Calculated properties

Q: What does BEEF-vdW give for the Zr-Au-Cu-In compound ZrAuCuIn in No. 216?
A: The ΔE<sub>f</sub> is -0.28 eV/atom.

Q: What does MACE-MPA-0 (machine-learned potential) give for La<sub>2</sub>AgAuO<sub>6</sub> (lanthanum silver gold oxide) in No. 6?
A: The V/N is 15.4 Å3/atom.

Task: estimate the HSE06 result for TlInSeI6 in I-4.
Answer: calculated minimum direct band gap 1.871 eV

Q: What does HSE06 give for tetragonal O<sub>3</sub>PbTi?
A: The unit-cell parameter a is 3.807 Å, the c is 4.688 Å, the ρ<sub>calc</sub> is 7.405 g/cm^3, the average nearest-neighbour interatomic distance is 1.966 Å, the shortest Ti nearest-neighbour distance is 1.715 Å and the distance from Ti to its farthest first-shell neighbor is 1.974 Å.
Experimentally, it has a = 3.896, c = 4.136 Å (tetragonal perovskite type) and a density of 7.95 g/cm³ (tetragonal, single crystal, 293 K).

Q: What does PBEsol give for RbBaP in P63/mmc?
A: The V/N is 31.3 Å3/atom.

Q: What does PBEsol give for the Mn-Pt compound MnPt in No. 51 (remark: not the ground state)?
A: The ρ<sub>calc</sub> is 14.31 g/cm^3, the average nearest-neighbour interatomic distance is 2.662 Å, the unit-cell parameter a is 4.464 Å, the b lattice parameter is 2.888 Å, the c is 4.499 Å and the average nearest-neighbor distance at the 12-coordinate Mn site is 2.765 Å.

Task: estimate the r2SCAN result for Cd<sub>4</sub>ZnS<sub>5</sub> (cadmium zinc sulfide) in No. 119.
Answer: unit-cell parameter a 4.069 Å, c 29.14 Å, ρ<sub>calc</sub> 4.649 g/cm^3 and average nearest-neighbour interatomic distance 2.488 Å

Task: estimate the LDA result for the Sc-Co-Ir-Sn compound Sc<sub>3</sub>CoIrSn in No. 139.
Answer: mean density of states in a window of roughly ±0.4 eV centred on E<sub>F</sub> 0.600 states/eV per atom, highest spin magnetic moment among all atomic sites 0.023 μ_B and spin polarization ratio near the Fermi energy 2.89 %

Task: estimate the r2SCAN result for the Nb-In-Pb compound NbInPb in No. 63 (lattice fixed to that of NbInSn).
Answer: mean density of states in a window of roughly ±0.2 eV centred on E<sub>F</sub> 0.339 states/eV per atom

Task: estimate the PET-MAD-S 1.6 (machine-learned potential) result for SrCaO2 in P4/mmm (3 + 3 superlattice).
Answer: lattice thermal conductivity (κ<sub>xx</sub> + κ<sub>yy</sub> + κ<sub>zz</sub>)/3 at 300 K 6.785 W/m-K, κ<sub>L</sub> perpendicular to c at 300 K 7.093 W/m-K, lattice thermal conductivity parallel to c (300 K) 6.170 W/m-K and isotopically pure lattice thermal conductivity κ<sub>pure</sub> at 300 K, averaged over x, y and z 6.813 W/m-K

Q: What does PET-OMAD-S (machine-learned potential) give for AsGaIn<sub>3</sub>P<sub>3</sub> in No. 25?
A: The lattice thermal conductivity (κ<sub>xx</sub> + κ<sub>yy</sub> + κ<sub>zz</sub>)/3 at 300 K is 20.07 W/m-K and the isotopically pure lattice thermal conductivity κ<sub>pure</sub> at 300 K, averaged over x, y and z is 20.20 W/m-K.

Q: What does PET-OMAD-S (machine-learned potential) give for RbInS<sub>2</sub> (rubidium indium sulfide) in No. 140?
A: The C44 is 10.22 GPa, the Poisson's ratio (Hill) is 0.251, the longitudinal wave velocity of the polycrystalline aggregate is 3.225 km/s, the shear sound speed (polycrystalline) is 1.858 km/s and the elastic Debye temperature θ<sub>D</sub> is 205.6 K.

Q: What does PBEsol give for EuIO<sub>4</sub>Sc<sub>2</sub> in No. 123?
A: The ΔE<sub>f</sub> is -2.98 eV/atom.

Task: estimate the DD-r2SCANH result for InAl<sub>3</sub>N<sub>4</sub> (indium aluminum nitride) in No. 160 (+1.2% isotropic strain within the (0001) plane).
Answer: calculated minimum direct band gap 3.059 eV

Q: What does r2SCAN give for InNbO<sub>4</sub> (indium niobium oxide) in No. 30 (+2.4% equibiaxial strain in (001), other strain components zero)?
A: The energy relative to the unstrained structure is 17.45 meV per atom and the average in-plane stress (tensile positive) is 9.087 GPa.

Q: What does PBEsol give for LiO<sub>4</sub>PZn in No. 82?
A: The compression modulus is 66 GPa.